DFT results

According to r²SCAN+rVV10, InAgTe glass (atomic ratio In:Ag:Te = 18:14:68) (remark: a learned potential made the glass; this method failed its lab check; its conductivities tend to be low) has a Allen-Feldman thermal conductivity at 300 K of 0.146 W/(m K) and a thermal diffusivity at 300 K of 0.117 mm²/s.